DFT (r2SCAN) gives VMnB (Cmcm, #63) a total magnetic moment per atom of 0.00 Bohr magnetons per atom.
DFT (r2SCAN) predicts that RhAl (P213, #198) has a total magnetic moment per atom of 0.00 Bohr magnetons per atom.
DFT-PBE predicts that BaTiO3 (P41, #76) has a total magnetic moment per atom of 0.00 Bohr magnetons per atom.
optB86b-vdW gives (H3O)Cl·H2O (Pm) a total magnetic moment per atom of 0.00 Bohr magnetons per atom.
r²SCAN+U predicts that NaMgScF6 (R3, #146) has a total magnetic moment per atom of 0.00 Bohr magnetons per atom.
r²SCAN+rVV10 predicts that Rb2Cr3Mo3S6 (P-6, #174) has a total magnetic moment per atom of 0.00 Bohr magnetons per atom.
r²SCAN+rVV10 gives TlCuHgSe2 (I-4m2, #119) a total magnetic moment per atom of 0.00 Bohr magnetons per atom.
r²SCAN+U+rVV10 predicts that Fr3FeCl5 (Cmcm, #63) has a total magnetic moment per atom of 0.00 Bohr magnetons per atom.
r²SCAN+rVV10 gives MnFeRhCl6 (Pnn2, #34) a total magnetic moment per atom of 0.89 Bohr magnetons per atom.
r²SCAN+U gives Li3Cr2O5 (C2/m) a total magnetic moment per atom of 0.00 Bohr magnetons per atom.
DFT-PBE predicts that MgTi10H8 (I4/mmm) has a total magnetic moment per atom of 0.00 Bohr magnetons per atom.
DFT (r2SCAN) gives BeSiO3 (R-3m, #166) a total magnetic moment per atom of 0.00 Bohr magnetons per atom.